{"formula": "TiVO4(100) surface", "sg": "I-4m2, No. 119", "case": "7.5 Å film", "xc": "PBE", "density of states within about 0.2 eV of the Fermi level [states/eV per atom]": 0.348, "spin polarisation near the Fermi level [%]": 70.67, "largest spin moment on one atom [μB]": 0.775}
{"formula": "Sn2Ge2SSe3", "sg": "Pm", "case": "neutral Se vacancy (site 4 of 6), 32-atom cell", "xc": "r2SCAN+rVV10", "mean outward shift of the defect site's first shell of neighbours [Å]": -0.382, "largest shift of a host atom [Å]": 0.415}
{"formula": "Cd2ZnSSe2", "sg": "Cm", "case": "Cu substituting for Zn (next to 1 S and 3 Se), 16.7% Cu", "xc": "r2SCAN", "lattice constant a [Å]": 15.38, "lattice constant b [Å]": 4.143, "lattice constant c [Å]": 9.968, "mean distance from the doped site to its 4 nearest neighbours [Å]": 2.418, "change in volume per atom [%]": -0.601}
{"formula": "In2AlN3", "sg": "Cm", "case": "neutral N vacancy (site 3 of 6), 24-atom cell", "xc": "r2SCAN", "mean outward shift of the defect site's first shell of neighbours [Å]": 0.050, "largest shift of a host atom [Å]": 0.260}
{"formula": "Ti2MoSi6", "sg": "C222", "case": "neutral Mo vacancy, 36-atom cell, from the pure elements", "xc": "PBEsol", "formation energy [eV]": 4.10}
{"formula": "VSnSe4", "sg": "P2/m, No. 10", "xc": "PBE+D3(BJ)", "density of states within about 0.2 eV of the Fermi level [states/eV per atom]": 0.563, "spin polarisation near the Fermi level [%]": 50.75, "largest spin moment on one atom [μB]": 0.937}
{"formula": "RhPtO4(010) surface", "sg": "Cmmm, No. 65", "case": "6.4 Å film", "xc": "PBEsol", "mean distance to the nearest neighbour [Å]": 1.957, "distance between the film's outermost nuclei [Å]": 5.732, "shortest distance between two atoms [Å]": 1.917}
{"formula": "B2 IrAl", "case": "neutral Al on the Ir site (Al_Ir), 64-atom cell", "xc": "PBEsol", "remark": "doubtful", "density of states within about 0.4 eV of the Fermi level [states/eV per atom]": 0.253}
{"formula": "In2Al2BAs5", "sg": "Cm, No. 8", "xc": "HSE06@PBE", "theoretical band gap [eV]": 1.05}
{"formula": "scheelite-type SrMoO4", "sg": "I41/a", "case": "(001) surface, 6.1 Å film", "xc": "PBE", "mean distance to the nearest neighbour [Å]": 1.903, "distance between the film's outermost nuclei [Å]": 4.889, "shortest distance between two atoms [Å]": 1.759}
{"formula": "TiN", "sg": "I4/mmm, No. 139", "xc": "PBEsol", "density of states within about 0.4 eV of the Fermi level [states/eV per atom]": 0.404, "Drude plasma energy (mean over directions) [eV]": 7.885, "Drude plasma energy (in the basal plane) [eV]": 7.891, "Drude plasma energy (along c) [eV]": 7.875, "resistivity times mean free path, ρλ (mean over directions) [10⁻¹⁶ Ω m²]": 5.996, "resistivity times mean free path, ρλ (in the basal plane) [10⁻¹⁶ Ω m²]": 5.982, "experiment": "TiN (Fm-3m): plasma energy = 7 eV"}
{"formula": "AuInSn(11-20) surface", "sg": "R-3m, No. 166", "case": "9.3 Å film", "xc": "PBEsol", "remark": "doubtful", "density of states within about 0.2 eV of the Fermi level [states/eV per atom]": 0.335}